Computed values

[hybrid DFT (HSE06)] (131)-oriented Sr5CaO6 surface (C2/m, No. 12), Sr5CaO6 termination above Sr5CaO6, from the bulk band edges: electron affinity (EA) = -0.21 eV
[DFT (r2SCAN)] (130)-oriented RbOH surface (Cmc21, No. 36), RbH termination above O: isotropic part of the surface stress tensor (positive for tension) = 0.0 N/m